Computed values

wurtzite gallium nitride [P6_3mc], at a pressure of 4 GPa
functional: GLLB-SC
computed lowest direct bandgap: 3.415 eV
lab value: GaN (P63mc) at ambient pressure: band gap = 3.4 eV (bulk)